When the reaction O-H* + GaMe3 → O-GaMe2* + CH4 (GaMe3 = trimethylgallium) at a full inhibitor layer of butanethiol (bound by BuSH + OH* → C4H9S* + H2O; 3.3 per nm²) on a-HfO2 (6.7 OH/nm²) (A = 1.19 nm², P = 10 Pa) is calculated with transition-state theory on optB88-vdW//r²SCAN+rVV10 (remark: not checked against measurements; one patch of a glass that a learned potential made; with estimated vibrations), the Arrhenius activation energy of the reaction from the adsorbed state (250 °C) is 1.25 eV, the log10 of the rate constant of the reaction from the adsorbed state in s⁻¹ (250 °C) is 1.1, the log10 of the reverse rate constant in s⁻¹ (250 °C) is -1.4, the Arrhenius activation energy of desorption of the gaseous product (250 °C) is 0.18 eV, the log10 of the rate constant of desorption of the gaseous product in s⁻¹ (250 °C) is 10.9 and the log10 of the reaction probability per collision (250 °C) is -9.1.
We ran transition-state theory on optB88-vdW//r²SCAN+rVV10 on the reaction Cl* + RuO4 → RuO4Cl* (bound by one of its O in the place of that Cl) on Cl-terminated α-cristobalite SiO2(101) (4.9 Cl/nm²) (A = 1.63 nm², P = 10 Pa) (remark: r2SCAN+rVV10 missed its lab check on sticking probabilities) and found that its Arrhenius activation energy of the reaction from the adsorbed state (250 °C) is 1.32 eV, its log10 of the rate constant of the reaction from the adsorbed state in s⁻¹ (250 °C) is -1.5, its log10 of the reverse rate constant in s⁻¹ (250 °C) is 5.2 and its log10 of the forward rate per site in s⁻¹, ignoring the reverse reaction (250 °C) is -9.3.